Q: What does GGA-PBE give for Bi2SiO5 (Cmc21)?
A: The formation energy per atom is -1.8 eV/atom.

Q: What does r²SCAN give for NaMnSeS (Pmmn)?
A: The formation energy per atom is -1.1 eV/atom.

Task: estimate the r²SCAN result for WRh<sub>2</sub>Zn (Fm-3m).
Answer: formation energy per atom -0.1 eV/atom

Task: estimate the r²SCAN result for CsLi2BP2 (I4/mmm).
Answer: formation energy per atom -0.6 eV/atom

Task: estimate the r²SCAN+U result for Li<sub>3</sub>Ni<sub>4</sub>FeO<sub>8</sub> (P-1).
Answer: formation energy per atom -1.5 eV/atom

Q: What does GGA-PBE give for Nb<sub>2</sub>Ru<sub>3</sub>Ge<sub>2</sub> (R3m)?
A: The formation energy per atom is -0.4 eV/atom.

Task: estimate the r²SCAN result for Mo<sub>6</sub>Cr<sub>2</sub>CN (Fm-3m).
Answer: formation energy per atom 0.1 eV/atom

Task: estimate the r²SCAN+U result for CsFeSiO<sub>4</sub> (P6<sub>3</sub>).
Answer: formation energy per atom -2.4 eV/atom